compound & space group & functional & elastic shear modulus [GPa] & modulus of elasticity [GPa] \\
\hline
CuAu3Al2 & P4mm & DFT (r2SCAN) & 36 & 98 \\
Al2SnS4 & Pnna & r²SCAN+rVV10 & 21 & 49 \\
Y9Co8Ga7 & Pm & DFT (r2SCAN) & 37 & 95 \\
BiAs3O6 & P-1 & DFT (r2SCAN) & 14 & 35 \\
Ti2Tc2O11 & R-3m & r²SCAN+rVV10 & 28 & 68 \\
H8Si9C4O15F6 & P1 & DFT (r2SCAN) & 12 & 27 \\
Cu11Au7Si2 & P4/mmm & DFT (r2SCAN) & 31 & 88 \\
MnZn7In16Sn8Sb31I & P1 & r²SCAN+rVV10 & 21 & 55 \\
YZrN2 & R-3m & DFT-PBEsol & 153 & 372 \\
BaLa3SbTe3 & R3m & r²SCAN+rVV10 & 27 & 70 \\
BaLaPd4Si4 & P4/mmm & DFT (r2SCAN) & 40 & 102 \\
Ac3O4 & P-3m1 & DFT-PBEsol & 27 & 73 \\
Cu2CdO4 & Fddd & DFT (r2SCAN) & 26 & 69 \\
La17ZrZn17AlSi18 & Pmm2 & DFT (r2SCAN) & 62 & 149 \\
La3NiGeS7 & P1 & DFT (r2SCAN) & 29 & 75 \\
IrGe2 & I4_1/acd & DFT (r2SCAN) & 65 & 173 \\
SiAsH & P3m1 & DFT (r2SCAN) & 16 & 38 \\
SrPdAs & P6_3/mmc & r²SCAN+rVV10 & 33 & 85 \\
Mg3RhW4O16 & P-1 & r²SCAN+U & 64 & 168 \\
Bi14PdBr16 & P-1 & r²SCAN+rVV10 & 6 & 17 \\
Ni6SnSb & Pmm2 & DFT (r2SCAN) & 64 & 173 \\
Cu9Al & Pbcm & DFT-PBEsol & 54 & 145 \\
lead hexafluorosilicate & R-3m & r²SCAN+rVV10 & 31 & 83 \\
omeiite (OsAs2) & Pnnm & r²SCAN+rVV10 & 136 & 329 \\
MgNiTi2O6 & R3 & r²SCAN+U & 94 & 242 \\
ZnTa3Se6 & P6322 & DFT (r2SCAN) & 40 & 102 \\
HfCuGa & F-43m & DFT (r2SCAN) & 74 & 187 \\
Fe6AlGe & P4/mmm & DFT (r2SCAN) & 66 & 175 \\
Zr2Re7N14 & C222_1 & DFT-PBEsol & 136 & 339 \\
Gd2MgSiO6 & P2_1/c & DFT (r2SCAN) & 109 & 273 \\
GaZr4N4 & Cmcm & DFT (r2SCAN) & 115 & 288 \\
Zr3CoAl5 & P-3m1 & DFT (r2SCAN) & 97 & 231 \\